Calculated properties

According to r2SCAN, Fe2NiP (space group I-4) has an average Bader charge of Fe of 0.32 e, an average Bader charge of Ni of 0.11 e and an average Bader charge of P of -0.76 e.